Computed values

Compound, Symmetry, Theory, Result
orthorhombic Au1 O3 Sc1, Cmmm, r²SCAN shifted to the HSE06 gap, refractive index at 589 nm (along a) 2.21; refractive index at 589 nm (along b) 2.78; refractive index at 589 nm (along c) 2.63
monoclinic Ba3 O9 Ru2 Sr1, C2/c, r²SCAN shifted to the HSE06 gap, refractive index at 589 nm (along b) 2.26; refractive index at 589 nm (along a) 2.26; refractive index at 589 nm (along c) 2.44
monoclinic Cr1 O6 Pu1 Rb1, P21, r²SCAN shifted to the HSE06 gap, refractive index at 589 nm (at 33° from a) 1.75; refractive index at 589 nm (along b) 1.93; refractive index at 589 nm (at 42° from c) 1.98
monoclinic Ca2 Pb1 Se4 Sr1, P2/m, r²SCAN+rVV10 shifted to the HSE06 gap, refractive index at 589 nm (at 5° from a) 2.69; refractive index at 589 nm (along b) 2.72; refractive index at 589 nm (nearly perpendicular to the ab plane) 2.74
monoclinic Cl1 N1 O6, C2/c, r²SCAN+rVV10 shifted to the HSE06 gap, refractive index at 589 nm (along b) 1.56; refractive index at 589 nm (at 10° from c) 1.58; refractive index at 589 nm (at 14° from a) 1.89
monoclinic CmCO, C2/m, r²SCAN shifted to the HSE06 gap, refractive index at 589 nm (along b) 2.21; refractive index at 589 nm (at 40° from a) 2.24; refractive index at 589 nm (at 33° from c) 2.40
C10H8Br2Cl2CuN2, P21/c, r²SCAN+rVV10 shifted to the HSE06 gap, refractive index at 589 nm (at 6° from c) 1.71; refractive index at 589 nm (along b) 1.87; refractive index at 589 nm (nearly perpendicular to the bc plane) 1.89
rhombohedral Br6 Cs4 Ge1, R-3c, r²SCAN+rVV10 shifted to the HSE06 gap, refractive index at 589 nm (across c) 1.88; refractive index at 589 nm (along c) 1.89